Calculated properties

formula & space group & case & method & remark & result \\
\hline
m-hafnium oxide & - & complex of S substituting for O and a Cu interstitial (S_O–Cu_i), lowest-energy structure taken separately for each charge & hybrid DFT (HSE06) & not checked against measurements & charge-state transition level (1−/1+) referenced to the VBM 4.73 eV; pressure coefficient of the energy separation from the VBM up to the (+1/-1) level 36 meV/GPa; pressure coefficient of the depth of the (+1/-1) charge transition level below the conduction band edge -36 meV/GPa \\
α-quartz silica & P3_221, No. 154 & complex of Hf substituting for Si and a Na interstitial (Hf_Si–Na_i), total magnetic moment 0 μB for q = +1 and 1 μB for q = 0 & HISS & one charge is never the lowest (negative U); this method missed its lab check & charge-state transition level (0/1+) referenced to the VBM 7.62 eV; charge-state transition level (0/1+) under the CBM 1.35 eV \\
pair of substitutional N atoms on adjacent top and bottom S sites in freestanding monolayer 2H-MoS2 & - & - & hybrid DFT (HSE06) & such values missed their lab check & charge-state transition level (0/1+) referenced to the VBM -0.25 eV; charge-state transition level (0/1+) under the CBM 2.47 eV; CTL (+1/0) w.r.t. vacuum -6.62 eV \\
ordered Hf0.5Zr0.5O2 & Pc, No. 7 & Cr substituting for Hf (Cr_Hf), total magnetic moment 2 μB for q = 0 and 3 μB for q = -1 & hybrid DFT (HSE06) & - & charge-state transition level (1−/0) referenced to the VBM 1.66 eV; charge-state transition level (1−/0) under the CBM 3.96 eV \\